Relaxed structures from a DFT study of Si on Mg's site in MgZnSe2 (P-4m2)

They can include metastable forms and reference structures, such as a clean host or a free molecule. Learned potentials proposed many of the starting structures, and made any amorphous part.

A periodic cell (Mg11Se24SiZn12, charge +2), relaxed in r2SCAN+rVV10:
48
Lattice="-4.0806 -8.1612 -5.8158 4.0806 -8.1612 5.8158 -8.1612 4.0806 5.8158" pbc="T T T"
Zn -6.21 -6.184 -2.897
Se -2.075 -4.156 -1.551
Se -6.143 -4.128 -1.564
Se -2.063 -12.164 -1.521
Se -6.092 -8.178 -1.517
Se -2.037 -8.165 -1.484
Mg -4.106 -12.19 0.017
Mg -8.141 -8.176 0.009
Si -12.236 -4.085 0.002
Mg -8.14 -4.103 0.045
Mg -4.116 -4.133 -0.008
Mg -4.077 -8.19 0.062
Se -0.001 -14.457 1.388
Se 0.011 -1.873 1.376
Se -8.109 -6.143 1.525
Se -4.051 -6.134 1.544
Se -4.099 -2.064 1.485
Se -8.123 -2.034 1.495
Se -4.098 -10.219 1.617
Se 0.033 -10.209 1.581
Se 0.063 -6.105 1.567
Zn -2.022 -10.197 2.944
Zn -6.152 -10.085 2.936
Zn -10.093 -6.051 2.911
Zn -6.073 -6.103 2.932
Zn -2.009 -6.113 2.903
Zn -10.097 -2.118 2.902
Zn -6.107 -2.07 2.915
Zn -2.129 -1.997 2.893
Se -1.995 -4.035 4.231
Se -6.084 -8.121 4.348
Se -1.943 -8.145 4.297
Se -6.11 -4.078 4.309
Se -6.105 -0.035 4.312
Se -6.29 -12.236 4.44
Se 2.223 -8.157 4.427
Mg -8.156 -8.119 5.784
Mg -3.999 -8.143 5.809
Mg -4.038 -4.058 5.771
Mg -8.172 -0.042 5.763
Mg 0.022 -8.13 5.901
Mg -8.125 -4.08 5.853
Se -4.066 -6.089 7.328
Se -0.067 -6.064 7.378
Se -4.051 -2.054 7.354
Zn -6.059 -6.215 8.714
Zn -6.048 -1.934 8.728
Zn -2.107 -6.207 8.75

A periodic cell (Mg11Se24SiZn12), relaxed in r2SCAN+rVV10:
48
Lattice="-4.0806 -8.1612 -5.8158 4.0806 -8.1612 5.8158 -8.1612 4.0806 5.8158" pbc="T T T"
Zn -6.222 -6.155 -2.916
Se -6.159 -4.102 -1.555
Se -2.053 -12.263 -1.532
Se -6.138 -8.164 -1.521
Se -2.041 -8.155 -1.495
Se -2.06 -4.039 -1.542
Mg -4.094 -8.175 0.015
Mg 0.012 -8.152 0.021
Mg -8.204 -4.098 0.004
Mg -4.105 -4.084 -0.026
Si -10.972 -4.065 0.874
Se -0.023 -14.353 1.509
Se -4.127 -10.221 1.542
Se -0.019 -10.229 1.51
Se -8.133 -6.159 1.531
Se -4.087 -6.116 1.511
Se 0.011 -6.074 1.506
Se -8.137 -2.024 1.514
Se -4.113 -2.02 1.474
Se -0.019 -1.939 1.492
Zn -6.193 -10.185 2.895
Zn -2.058 -10.201 2.886
Zn -10.171 -6.14 2.935
Zn -6.105 -6.132 2.916
Zn -2.03 -6.117 2.866
Zn -10.165 -2.005 2.944
Zn -6.112 -2.039 2.898
Zn -2.129 -2.003 2.885
Zn 2.002 -10.078 2.951
Zn 2.018 -6.227 2.965
Se -2.035 -4.057 4.235
Se -6.245 -12.261 4.287
Se -6.107 -8.175 4.295
Se -2.018 -8.153 4.252
Se -6.124 -4.081 4.279
Se -6.124 0.001 4.286
Se 2.189 -8.157 4.378
Mg 0.078 -8.144 5.723
Mg -8.162 -8.185 5.779
Mg -4.042 -8.157 5.796
Mg -4.067 -4.085 5.785
Mg -0.015 -4.073 5.798
Mg -8.174 0.045 5.775
Mg -4.096 -0.024 5.825
Se -4.134 -6.122 7.307
Se -0.067 -6.12 7.318
Se -4.121 -2.061 7.325
Zn -2.122 -6.16 8.687

A periodic cell (Mg11Se24SiZn12, charge -2), relaxed in r2SCAN+rVV10:
48
Lattice="-4.0806 -8.1612 -5.8158 4.0806 -8.1612 5.8158 -8.1612 4.0806 5.8158" pbc="T T T"
Se -4.15 -5.709 -3.646
Zn -2.011 -10.288 -2.789
Zn -6.34 -5.998 -2.777
Se -2.004 -12.355 -1.489
Se -6.168 -8.124 -1.485
Se -1.984 -4.059 -1.471
Se -1.966 -8.247 -1.431
Se -6.319 -3.962 -1.371
Mg -4.076 -4.059 -0.106
Mg -4.077 -8.125 -0.035
Mg -0.02 -3.809 0
Mg -0.022 -12.38 0.139
Mg -8.176 -8.151 0.051
Mg -8.444 -4.011 0.117
Si -11.653 -3.539 0.434
Se -4.1 -10.188 1.482
Se -0.04 -10.176 1.498
Se -4.098 -6.095 1.508
Se 0.029 -5.971 1.478
Se -4.031 -2.035 1.504
Se -8.152 -6.133 1.589
Se -7.984 -1.958 1.587
Se 0.097 -1.747 1.556
Zn -10.134 -3.021 2.215
Zn -2.014 -6.08 2.836
Zn -1.997 -1.939 2.847
Zn -6.135 -10.319 2.89
Zn -2.066 -10.212 2.898
Zn 2.015 -6.252 2.932
Zn 1.963 -10.239 2.992
Zn -6.106 -6.186 2.951
Zn -5.999 -2.031 2.957
Se -6.075 -12.423 4.075
Se -2.033 -8.115 4.227
Se -1.996 -4.025 4.231
Se -6.157 -8.271 4.32
Se 2.137 -8.222 4.268
Se -6.072 -4.109 4.306
Se -6.099 0.014 4.323
Mg 0.089 -8.218 5.681
Mg -4.059 -8.197 5.779
Mg -4.016 -4.103 5.803
Mg 0.014 -4.094 5.806
Mg -8.092 -4.011 5.871
Se -0.01 -6.195 7.238
Se -4.152 -6.162 7.266
Se -4.098 -2.064 7.319
Zn -2.071 -6.256 8.551

A periodic cell (Mg11Se24SiZn12, charge -1, atomic moments summing to 0.4 μB), relaxed in r2SCAN+rVV10:
48
Lattice="-4.0806 -8.1612 -5.8158 4.0806 -8.1612 5.8158 -8.1612 4.0806 5.8158" pbc="T T T"
Zn -2.028 -6.062 -2.863
Zn -6.239 -6.043 -2.824
Se -2.004 -12.266 -1.518
Se -6.145 -8.144 -1.514
Se -2.008 -8.136 -1.507
Se -2.064 -4.028 -1.464
Se -6.281 -4.04 -1.407
Mg 0.011 -8.161 0.04
Mg -4.07 -8.134 -0.031
Mg -4.152 -4.075 -0.003
Mg -0.006 -4.032 0.015
Mg -8.483 -4.073 0.096
Si -11.323 -4.009 0.545
Se -4.037 -10.183 1.462
Se 0.002 -10.216 1.545
Se -8.142 -6.153 1.548
Se -4.075 -6.119 1.531
Se 0.034 -6.097 1.535
Se -4.104 -2.028 1.522
Se -8.163 -2 1.555
Se -0.012 -2.03 1.606
Se -0.066 -14.179 1.709
Zn -6.123 -10.211 2.769
Zn -2.045 -10.239 2.926
Zn -6.112 -6.157 2.923
Zn -10.175 -6.111 2.933
Zn -2.014 -6.128 2.891
Zn -6.131 -2.029 2.915
Zn -2.099 -2.027 2.921
Zn 2.038 -10.117 2.971
Zn 2.067 -6.219 2.981
Se -6.07 -12.305 3.97
Se -6.117 -8.231 4.265
Se -1.985 -8.168 4.272
Se -6.132 -4.093 4.282
Se -2.043 -4.087 4.287
Se -6.146 0.028 4.27
Se 2.265 -8.176 4.369
Mg 0.149 -8.202 5.71
Mg -8.143 -8.193 5.835
Mg -4.052 -8.204 5.76
Mg -4.088 -4.103 5.806
Mg 0.024 -4.091 5.792
Mg -4.114 0.013 5.801
Se 0.027 -6.174 7.249
Se -4.146 -6.176 7.265
Se -4.119 -2.037 7.278
Zn -2.055 -6.199 8.539

A periodic cell (Mg11Se24SiZn12, charge +1, atomic moments summing to 0.6 μB), relaxed in r2SCAN+rVV10 with forces of up to 0.11 eV/Å left:
48
Lattice="-4.0806 -8.1612 -5.8158 4.0806 -8.1612 5.8158 -8.1612 4.0806 5.8158" pbc="T T T"
Zn -6.156 -6.121 -2.878
Se -2.038 -12.205 -1.521
Se -6.096 -8.158 -1.519
Se -2.032 -8.155 -1.502
Se -6.137 -4.079 -1.52
Se -2.053 -4.094 -1.511
Mg -4.081 -12.217 0.006
Mg -8.141 -8.169 0.001
Mg -4.07 -8.173 0.033
Si -12.214 -4.057 0.012
Mg -8.16 -4.084 0.036
Mg -4.1 -4.099 0.014
Se -0.006 -14.311 1.503
Se -8.134 -6.133 1.525
Se -4.061 -6.127 1.54
Se -8.153 -2.032 1.526
Se -4.084 -2.043 1.514
Se 0.009 -1.961 1.467
Se -4.07 -10.209 1.566
Se 0.025 -10.187 1.565
Se 0.043 -6.106 1.554
Zn -6.121 -10.155 2.915
Zn -2.024 -10.186 2.935
Zn -10.144 -6.083 2.914
Zn -6.094 -6.122 2.923
Zn -2.018 -6.107 2.909
Zn -10.164 -2.051 2.928
Zn -6.115 -2.059 2.913
Zn -2.071 -2.01 2.901
Se -6.184 -12.25 4.329
Se -6.1 -8.154 4.319
Se 2.147 -8.157 4.348
Se -1.987 -8.141 4.302
Se -6.112 -4.085 4.299
Se -2.01 -4.051 4.265
Se -6.106 -0.017 4.302
Mg -4.039 -8.157 5.814
Mg -8.152 -8.115 5.809
Mg -8.136 -4.068 5.836
Mg -4.054 -4.075 5.791
Mg -8.152 -0.015 5.798
Mg 0.024 -8.148 5.854
Se -4.064 -6.109 7.333
Se -4.054 -2.05 7.34
Se -0.007 -6.095 7.352
Zn -6.077 -6.163 8.722
Zn -2.05 -6.178 8.717
Zn -6.066 -1.987 8.726

A periodic cell (Mg11Se24SiZn12), relaxed in r2SCAN+rVV10:
48
Lattice="-4.0806 -8.1612 -5.8158 4.0806 -8.1612 5.8158 -8.1612 4.0806 5.8158" pbc="T T T"
Zn -2.098 -10.233 -2.881
Zn -2.061 -6.13 -2.888
Zn -6.164 -6.133 -2.829
Se -1.994 -12.253 -1.465
Se -6.136 -8.186 -1.466
Se -2.027 -8.174 -1.513
Se -6.106 -4.093 -1.463
Se -2.033 -4.133 -1.443
Mg -4.046 -12.263 0.044
Mg -4.059 -8.134 0.006
Mg -8.209 -4.085 -0.028
Mg -0.007 -8.199 0.062
Mg 0.004 -4.178 0.092
Mg -4.08 -4.107 0.075
Si -11.916 -4.167 0.17
Se -3.953 -10.177 1.496
Se -8.215 -6.106 1.54
Se -8.205 -2.056 1.524
Se -0.063 -14.252 1.59
Se 0.103 -10.216 1.623
Se -4.061 -6.143 1.594
Se -4.113 -2.072 1.598
Se 0.066 -6.203 1.651
Se -0.144 -2.21 1.692
Zn -6.038 -10.128 2.783
Zn -6.152 -6.106 2.919
Zn -6.181 -2.038 2.932
Zn -1.967 -10.233 2.952
Zn -2.015 -6.172 2.982
Zn -2.15 -2.135 3.065
Se -5.993 -12.198 4.041
Se -6.093 -8.163 4.277
Se -6.155 -4.08 4.316
Se -6.161 0.007 4.314
Se -1.937 -8.214 4.357
Se -2.062 -4.172 4.416
Se 2.32 -8.205 4.475
Mg -4.042 -8.191 5.799
Mg -4.119 0.015 5.835
Mg 0.137 -8.227 5.865
Mg -8.102 -8.147 5.858
Mg -4.133 -4.11 5.868
Se -4.075 -6.171 7.35
Se 0.045 -6.173 7.333
Se -4.074 -2.035 7.34
Zn -2.008 -6.161 8.665
Zn -6.011 -6.163 8.84
Zn -6.019 -2.072 8.837

A periodic cell (Mg11Se24SiZn12, charge -1, atomic moments summing to 0.5 μB), relaxed in r2SCAN+rVV10:
48
Lattice="-4.0806 -8.1612 -5.8158 4.0806 -8.1612 5.8158 -8.1612 4.0806 5.8158" pbc="T T T"
Zn -2.014 -10.293 -2.822
Zn -6.308 -6.032 -2.843
Se -2.053 -4.159 -1.585
Se -2.026 -12.316 -1.488
Se -1.998 -8.247 -1.455
Se -6.158 -8.113 -1.504
Se -6.193 -4.018 -1.462
Mg -4.036 -4.052 -0.063
Mg -0.091 -3.995 -0.056
Mg -4.079 -12.221 0.008
Mg -0.004 -12.192 0.048
Mg -8.19 -8.139 0.027
Mg -4.088 -8.107 -0.016
Mg -8.274 -4.044 0.04
Si -11.48 -3.916 0.559
Se -4.088 -10.158 1.507
Se -4.078 -6.081 1.527
Se 0.031 -6.034 1.535
Se -8.014 -1.982 1.506
Se -4.054 -2.018 1.51
Se -0.001 -10.145 1.567
Se -8.159 -6.115 1.56
Se 0.028 -1.982 1.584
Se -0.193 -14.121 1.668
Zn -10.118 -2.905 2.288
Zn -6.144 -10.198 2.87
Zn -2.056 -10.18 2.913
Zn -6.109 -6.123 2.919
Zn -2.017 -6.094 2.887
Zn -6.044 -2.022 2.941
Zn -2.066 -1.98 2.917
Zn 2.044 -6.248 2.986
Zn 2.014 -10.199 3.074
Se -6.083 -12.291 4.138
Se -6.132 -8.179 4.299
Se -2.006 -8.121 4.279
Se -6.102 -4.073 4.3
Se -2.029 -4.042 4.279
Se -6.135 0.025 4.31
Se 2.231 -8.184 4.397
Mg 0.113 -8.16 5.74
Mg -4.06 -8.135 5.787
Mg -4.058 -4.078 5.823
Mg -8.118 -4.023 5.87
Se -4.165 -6.123 7.312
Se -0.074 -6.135 7.292
Se -4.107 -2.031 7.331
Zn -2.119 -6.188 8.621

A periodic cell (Mg11Se24SiZn12, charge -2), relaxed in r2SCAN+rVV10 with forces of up to 0.12 eV/Å left:
48
Lattice="-4.0806 -8.1612 -5.8158 4.0806 -8.1612 5.8158 -8.1612 4.0806 5.8158" pbc="T T T"
Se -4.037 -6.407 -4.165
Zn -6.121 -6.141 -2.859
Zn -2.02 -6.067 -2.801
Zn -2.143 -9.939 -2.64
Se -2.163 -4.002 -1.565
Se -1.928 -12.179 -1.496
Se -6.108 -8.207 -1.504
Se -6.302 -4.111 -1.462
Se -1.84 -7.894 -1.177
Mg -0.086 -3.968 -0.094
Mg -3.982 -12.272 -0.03
Mg -8.177 -8.069 -0.023
Mg -4.041 -8.102 0.004
Mg -8.593 -4.165 0.041
Mg -4.204 -4.061 0
Se -0.851 -1.776 0.882
Si -11.162 -4.653 1.343
Se -3.983 -10.191 1.431
Se 0.035 -10.354 1.491
Se 0.047 -5.931 1.521
Se -8.226 -2.069 1.521
Se -4.27 -2.027 1.54
Se -8.101 -6.144 1.602
Se -4.07 -6.082 1.567
Zn -6.062 -10.247 2.736
Zn -2 -10.29 2.897
Zn -1.988 -6.128 2.882
Zn -2.15 -2.07 2.881
Zn -6.107 -6.144 2.952
Zn -6.246 -2.023 2.953
Se -6.243 -12.221 4.024
Se 2.157 -8.024 4.128
Se -1.933 -8.2 4.235
Se -6.053 -8.248 4.252
Se -6.093 -4.076 4.335
Se -1.973 -4.085 4.281
Se -6.157 0.084 4.26
Mg -3.999 -8.239 5.749
Mg 0.217 -8.233 5.706
Mg -8.056 -8.422 5.833
Mg -4.02 -4.076 5.802
Mg -7.978 -4.049 6.055
Se -4.088 -6.181 7.223
Se -4.065 -1.978 7.215
Se 0.082 -6.188 7.253
Zn -2.008 -6.06 8.573
Zn -6.098 -5.998 8.711
Zn -6.068 -1.937 8.678

A periodic cell (Mg23Se48SiZn24, charge +2), relaxed in r2SCAN+rVV10:
96
Lattice="0 8.1612 11.6317 8.1612 -12.2419 0 8.1612 12.2419 0" pbc="T T T"
Mg 8.148 -4.1 0.003
Mg 4.083 0.004 0.048
Mg 8.153 0.008 0.003
Si 16.314 0.002 0
Mg 4.096 4.107 0.004
Mg 8.151 4.117 0.025
Mg 12.211 4.107 0.002
Mg 12.225 0.006 0.05
Se 8.15 -10.392 1.406
Se 8.15 10.394 1.402
Se 8.155 -6.169 1.514
Se 4.112 -2.049 1.512
Se 8.154 -2.045 1.516
Se 12.194 -2.048 1.512
Se 4.111 2.056 1.517
Se 8.154 2.055 1.529
Se 12.193 2.057 1.516
Se 4.079 6.13 1.532
Se 12.234 6.129 1.531
Se 8.154 6.186 1.531
Zn 6.116 -6.125 2.89
Zn 10.197 -6.124 2.888
Zn 6.148 -2.04 2.926
Zn 10.159 -2.037 2.927
Zn 2.147 1.99 2.933
Zn 14.15 1.988 2.937
Zn 6.144 2.054 2.94
Zn 10.163 2.056 2.939
Zn 6.113 6.13 2.912
Zn 10.199 6.13 2.906
Zn 5.995 10.249 2.927
Zn 10.309 10.251 2.926
Se 2.01 4.049 4.244
Se 14.291 4.049 4.246
Se 6.11 -4.094 4.281
Se 10.197 -4.093 4.28
Se 2.035 -0.003 4.321
Se 6.107 -0.001 4.295
Se 10.197 0.001 4.296
Se 14.269 -0.006 4.322
Se 6.101 4.105 4.306
Se 10.199 4.106 4.303
Se 6.128 8.206 4.261
Se 10.175 8.205 4.257
Mg 8.153 -4.079 5.783
Mg 8.152 0.014 5.803
Mg 4.044 4.096 5.813
Mg 8.15 4.097 5.82
Mg 12.254 4.096 5.81
Mg 16.312 4.057 5.793
Mg 4.073 8.175 5.803
Mg 8.152 8.185 5.818
Mg 12.228 8.178 5.798
Mg 4.097 -0.017 5.854
Mg 12.205 -0.02 5.856
Mg 8.152 12.241 5.855
Se 8.151 -6.118 7.315
Se 8.159 -2.048 7.328
Se 4.068 2.049 7.33
Se 8.152 2.042 7.328
Se 12.233 2.049 7.328
Se 8.155 6.142 7.338
Se 8.151 14.294 7.347
Se 4.043 6.15 7.364
Se 12.26 6.152 7.36
Se 4.046 10.171 7.397
Se 8.156 10.203 7.368
Se 12.261 10.173 7.393
Zn 6.161 -1.932 8.703
Zn 10.152 -1.928 8.713
Zn 6.114 2.072 8.695
Zn 10.189 2.074 8.695
Zn 1.991 6.026 8.694
Zn 14.307 6.017 8.689
Zn 6.119 6.121 8.722
Zn 10.191 6.122 8.726
Zn 6.103 14.257 8.706
Zn 10.197 14.259 8.708
Zn 6.119 10.205 8.753
Zn 10.192 10.207 8.755
Se 6.096 0.035 10.113
Se 10.209 0.04 10.119
Se 2.044 4.06 10.113
Se 6.12 4.084 10.097
Se 10.179 4.085 10.098
Se 14.253 4.057 10.111
Se 6.084 8.157 10.117
Se 10.226 8.159 10.119
Se 6.125 12.248 10.114
Se 10.18 12.25 10.116
Se 1.851 8.163 10.238
Se 14.456 8.162 10.239
Mg 8.15 -0.006 11.58
Mg 4.095 4.067 11.625
Mg 12.202 4.067 11.626
Mg 8.148 16.332 11.577

A periodic cell (Mg23Se48SiZn24), relaxed in r2SCAN+rVV10:
96
Lattice="0 8.1612 11.6317 8.1612 -12.2419 0 8.1612 12.2419 0" pbc="T T T"
Mg 8.158 -4.105 0.009
Mg 8.154 0.007 0
Mg 4.094 4.103 0
Mg 8.159 4.115 0.007
Mg 4.013 0.001 0.051
Si 1.265 0.001 0.878
Se 8.148 -10.283 1.512
Se 8.157 -6.181 1.508
Se 4.113 -2.085 1.541
Se 8.16 -2.047 1.519
Se 12.222 -2.014 1.499
Se 12.219 2.014 1.498
Se 4.118 2.088 1.545
Se 8.165 2.061 1.524
Se 4.073 6.14 1.523
Se 12.232 6.106 1.526
Se 8.156 6.188 1.51
Se 8.148 10.284 1.512
Zn 6.117 -6.13 2.893
Zn 10.195 -6.115 2.896
Zn 6.144 -2.055 2.927
Zn 10.198 -2.031 2.894
Zn 10.201 2.038 2.904
Zn 14.202 1.995 2.908
Zn 2.088 2.065 2.941
Zn 6.149 2.063 2.93
Zn 6.116 6.139 2.894
Zn 10.194 6.12 2.901
Zn 6.042 10.246 2.909
Zn 10.246 10.182 2.941
Se 6.12 -4.103 4.293
Se 10.198 -4.076 4.276
Se 2.042 0.002 4.318
Se 6.113 0.005 4.285
Se 10.196 0 4.291
Se 14.271 -0.001 4.321
Se 14.285 4.05 4.253
Se 2.037 4.1 4.303
Se 6.118 4.114 4.302
Se 10.197 4.083 4.286
Se 10.194 8.149 4.303
Se 6.122 8.192 4.266
Mg 8.165 -4.083 5.819
Mg 4.093 -0.008 5.844
Mg 8.15 -0.001 5.817
Mg 12.214 -0.012 5.845
Mg 4.077 4.103 5.835
Mg 8.16 4.09 5.826
Mg 12.246 4.086 5.81
Mg 16.303 4.08 5.811
Mg 4.073 8.168 5.808
Mg 8.145 8.166 5.822
Mg 12.239 8.158 5.83
Mg 8.16 12.239 5.843
Se 8.111 -6.128 7.329
Se 8.116 -2.037 7.331
Se 8.159 2.041 7.342
Se 12.236 2.043 7.341
Se 4.081 2.052 7.344
Se 12.238 6.117 7.346
Se 8.156 14.29 7.344
Se 4.056 6.146 7.367
Se 8.133 6.13 7.351
Se 4.053 10.183 7.371
Se 8.135 10.195 7.356
Se 12.24 10.191 7.355
Zn 10.133 -2.016 8.703
Zn 6.121 2.026 8.732
Zn 10.197 2.047 8.726
Zn 1.971 6.091 8.696
Zn 10.193 6.128 8.714
Zn 10.195 10.191 8.72
Zn 6.114 14.307 8.729
Zn 10.199 14.277 8.72
Zn 6.099 -2.165 8.801
Zn 6.102 6.131 8.752
Zn 14.251 6.248 8.795
Zn 6.101 10.194 8.752
Se 6.104 -0.023 10.089
Se 10.21 -0.003 10.109
Se 2.046 4.082 10.105
Se 6.124 4.072 10.108
Se 10.191 4.084 10.107
Se 14.263 4.108 10.089
Se 1.903 8.158 10.112
Se 10.199 8.158 10.107
Se 10.195 12.241 10.104
Se 6.124 12.258 10.103
Se 6.073 8.164 10.15
Se 14.464 8.159 10.232
Mg 12.328 8.162 11.538
Mg 8.147 -0.05 11.582
Mg 4.089 4.059 11.63
Mg 12.239 4.095 11.623
Mg 12.241 12.232 11.624
Mg 8.146 16.377 11.578

A periodic cell (Mg23Se48SiZn24, charge -1, atomic moments summing to 0.4 μB), relaxed in r2SCAN+rVV10:
96
Lattice="0 8.1612 11.6317 8.1612 -12.2419 0 8.1612 12.2419 0" pbc="T T T"
Mg 8.144 -4.082 0.002
Mg 3.772 0.002 0.071
Si 0.933 0.048 0.529
Se 8.157 -6.135 1.511
Se 4.086 -2.081 1.531
Se 8.16 -2.025 1.506
Se 12.229 -2.013 1.5
Se 12.214 2.029 1.499
Se 4.094 2.084 1.536
Se 8.162 2.054 1.493
Se 4.075 6.129 1.509
Se 12.224 6.115 1.503
Se 8.166 6.163 1.494
Se 8.16 10.187 1.592
Se 8.121 -10.115 1.65
Zn 6.106 -6.112 2.884
Zn 10.198 -6.113 2.9
Zn 6.122 -2.043 2.886
Zn 10.199 -2.018 2.884
Zn 2.056 2.056 2.928
Zn 6.134 2.059 2.875
Zn 10.19 2.051 2.881
Zn 14.204 2.066 2.924
Zn 6.124 6.139 2.882
Zn 10.195 6.127 2.9
Zn 6.078 10.218 2.902
Zn 10.224 10.194 2.93
Se 6.115 -4.08 4.274
Se 10.2 -4.062 4.269
Se 2.042 -0.004 4.318
Se 6.102 0.015 4.254
Se 10.194 0.02 4.274
Se 14.286 0.011 4.285
Se 2.054 4.109 4.314
Se 6.156 4.094 4.262
Se 10.18 4.085 4.284
Se 14.22 4.101 4.293
Se 10.206 8.136 4.318
Se 6.118 8.167 4.281
Mg 8.159 -4.085 5.804
Mg 4.088 -0.023 5.827
Mg 8.137 0.023 5.781
Mg 12.244 0.029 5.789
Mg 4.121 4.046 5.78
Mg 8.155 4.107 5.833
Mg 12.2 4.11 5.842
Mg 16.29 4.055 5.774
Mg 4.074 8.155 5.804
Mg 8.152 8.154 5.818
Mg 12.246 8.151 5.829
Mg 8.156 12.214 5.825
Se 8.091 -6.154 7.277
Se 8.112 -2.011 7.281
Se 4.087 2.03 7.335
Se 8.159 2.05 7.335
Se 12.223 2.047 7.342
Se 4.141 6.078 7.274
Se 4.122 10.231 7.281
Se 8.156 14.271 7.327
Se 8.137 6.136 7.37
Se 12.217 6.132 7.368
Se 8.141 10.177 7.36
Se 12.246 10.187 7.351
Zn 2.03 6.049 8.538
Zn 10.19 -2.035 8.584
Zn 6.121 2.032 8.729
Zn 10.189 2.025 8.74
Zn 10.182 6.142 8.742
Zn 10.201 10.178 8.716
Zn 6.117 14.291 8.714
Zn 10.199 14.274 8.714
Zn 6.126 -2.159 8.783
Zn 6.09 6.173 8.764
Zn 14.266 6.235 8.781
Zn 6.098 10.151 8.758
Se 2.09 8.113 9.774
Se 6.118 -0.019 10.083
Se 10.193 -0.043 10.081
Se 2.036 4.088 10.061
Se 6.114 4.084 10.098
Se 10.186 4.078 10.111
Se 14.272 4.094 10.079
Se 10.196 8.166 10.134
Se 6.117 12.24 10.088
Se 10.199 12.232 10.093
Se 5.996 8.161 10.19
Se 14.476 8.159 10.212
Mg 12.349 8.168 11.547
Mg 8.148 -0.036 11.613
Mg 4.063 4.078 11.608
Mg 12.246 4.093 11.62
Mg 8.108 8.171 11.599
Mg 4.073 12.246 11.611
Mg 12.249 12.232 11.614
Mg 8.155 12.267 11.617
Mg 8.154 16.384 11.591

A periodic cell (Mg23Se48SiZn24, charge +1, atomic moments summing to 0.7 μB), relaxed in r2SCAN+rVV10:
96
Lattice="0 8.1612 11.6317 8.1612 -12.2419 0 8.1612 12.2419 0" pbc="T T T"
Si 8.159 -12.219 0.002
Mg 4.091 -4.086 -0.001
Mg 8.157 -4.08 0.005
Mg 4.084 0.005 0.024
Mg 8.16 0.011 0.006
Mg 12.237 0.009 0.027
Mg 4.087 4.093 0.004
Mg 8.158 4.098 0.01
Mg 12.228 4.096 0.004
Se 8.157 -10.237 1.524
Se 8.16 -6.131 1.529
Se 4.085 -2.04 1.52
Se 8.16 -2.037 1.526
Se 12.232 -2.04 1.518
Se 4.079 2.049 1.525
Se 8.157 2.055 1.532
Se 12.231 2.052 1.526
Se 4.08 6.126 1.53
Se 12.241 6.128 1.533
Se 8.161 6.154 1.528
Se 8.162 10.28 1.478
Zn 6.119 -6.116 2.907
Zn 10.202 -6.116 2.903
Zn 6.13 -2.037 2.915
Zn 10.19 -2.036 2.915
Zn 2.084 2.036 2.937
Zn 6.123 2.046 2.918
Zn 10.188 2.049 2.924
Zn 14.226 2.036 2.936
Zn 6.119 6.128 2.907
Zn 10.202 6.128 2.908
Zn 6.072 10.231 2.913
Zn 10.249 10.231 2.923
Se 6.114 -4.079 4.289
Se 10.206 -4.079 4.288
Se 2.036 0.004 4.306
Se 6.111 0.001 4.293
Se 10.204 0.002 4.294
Se 14.279 0.002 4.302
Se 2.033 4.082 4.282
Se 6.114 4.093 4.29
Se 10.201 4.096 4.295
Se 14.28 4.081 4.284
Se 6.129 8.187 4.272
Se 10.19 8.185 4.275
Mg 8.16 -4.076 5.799
Mg 4.088 -0.003 5.835
Mg 8.157 0.016 5.809
Mg 12.228 -0.002 5.834
Mg 4.075 4.086 5.817
Mg 8.156 4.092 5.818
Mg 12.239 4.09 5.823
Mg 4.083 8.171 5.811
Mg 8.158 8.174 5.818
Mg 12.236 8.173 5.812
Mg 8.155 12.242 5.835
Mg 8.157 16.311 5.807
Se 8.161 -6.119 7.327
Se 8.163 -2.04 7.335
Se 4.075 2.046 7.343
Se 8.16 2.045 7.34
Se 12.243 2.047 7.345
Se 4.071 6.134 7.35
Se 8.16 6.134 7.345
Se 8.159 14.289 7.344
Se 12.251 6.14 7.355
Se 4.072 10.193 7.368
Se 8.162 10.204 7.354
Se 12.254 10.193 7.37
Zn 6.146 -1.987 8.714
Zn 10.182 -1.99 8.713
Zn 6.119 2.054 8.712
Zn 10.199 2.052 8.715
Zn 2.024 6.065 8.696
Zn 6.122 6.122 8.727
Zn 10.198 6.123 8.73
Zn 14.3 6.065 8.698
Zn 6.125 10.206 8.74
Zn 10.199 10.206 8.739
Zn 6.12 14.274 8.72
Zn 10.2 14.274 8.718
Se 6.114 0.012 10.114
Se 10.203 0.009 10.114
Se 2.046 4.076 10.11
Se 6.122 4.083 10.103
Se 10.194 4.082 10.104
Se 14.272 4.077 10.111
Se 1.969 8.152 10.135
Se 6.105 8.162 10.114
Se 10.217 8.163 10.115
Se 14.357 8.152 10.14
Se 6.122 12.248 10.111
Se 10.195 12.249 10.11
Mg 8.158 0.016 11.617
Mg 12.224 4.075 11.63
Mg 8.159 16.321 11.603

A periodic cell (Mg11Se24SiZn12), relaxed in r2SCAN+rVV10:
48
Lattice="-4.0806 -8.1612 -5.8158 4.0806 -8.1612 5.8158 -8.1612 4.0806 5.8158" pbc="T T T"
Zn -2.024 -10.221 -2.882
Zn -6.148 -6.098 -2.874
Zn -2.027 -6.094 -2.873
Se -2.027 -12.269 -1.522
Se -6.123 -8.158 -1.523
Se -2.036 -8.158 -1.535
Se -6.134 -4.056 -1.505
Se -2.036 -4.053 -1.505
Mg -4.073 -8.153 -0.013
Si -12.225 -4.07 0.012
Mg -8.173 -4.073 0.01
Mg -4.085 -4.079 0.004
Se -4.057 -10.198 1.495
Se -0.012 -10.195 1.512
Se -8.169 -6.122 1.523
Se -4.083 -6.122 1.523
Se -0.012 -6.122 1.514
Se -8.172 -2.034 1.532
Se -4.081 -2.042 1.53
Se -0.008 -14.183 1.614
Se -0.009 -2.117 1.6
Zn -6.099 -10.182 2.859
Zn -2.04 -10.2 2.904
Zn -6.123 -6.123 2.901
Zn -2.043 -6.122 2.905
Zn -2.067 -2.056 2.943
Zn -6.124 -2.043 2.904
Se -6.056 -12.243 4.197
Se 2.001 -8.171 4.215
Se -6.12 -8.168 4.275
Se -2.044 -8.163 4.282
Se -6.127 -4.084 4.282
Se -2.052 -4.101 4.307
Se -6.121 0.002 4.28
Mg -4.082 -8.17 5.803
Mg 0.003 -8.181 5.797
Mg -8.154 -8.149 5.81
Mg -8.164 -4.078 5.81
Mg -4.094 -4.091 5.816
Mg 0.005 -4.091 5.807
Mg -8.154 -0.005 5.812
Mg -4.083 0.004 5.808
Se -4.077 -6.136 7.328
Se 0.024 -6.141 7.315
Se -4.077 -2.039 7.322
Zn -6.126 -6.143 8.685
Zn -2.018 -6.145 8.679
Zn -6.123 -2.029 8.686
